Calculated properties

[r2SCAN] lithium thioantimonite (space group R3m, #160) (remark: without LO-TO splitting): maximum zone-center phonon frequency (no LO-TO splitting) = 356 1/cm
[r²SCAN+rVV10] ZnTlP (space group P63/mmc): heat of formation = -0.12 eV per atom
[a calculation of effective masses (r²SCAN on HSE06's structure, without spin-orbit coupling)] potassium hexachloropalladate(IV) (space group Fm3̄m, #225): minimum eigenvalue of the hole effective-mass tensor = 2.12 mₑ, largest principal effective mass of holes = 2.12 mₑ, energy separation between the highest and second-highest valence bands at the VBM k-point = 0.00 eV, minimum interband spacing to the next-higher band over near-edge electron states = 0.68 eV, smallest energy separation to the next band among states near the valence band maximum = 0.00 eV, maximum electron or hole effective mass over all directions (r2SCAN) = 2.12 mₑ
[r²SCAN+rVV10] ZnBiF₆ (space group P4/m, #83): net spin moment = 0.00 Bohr magnetons per atom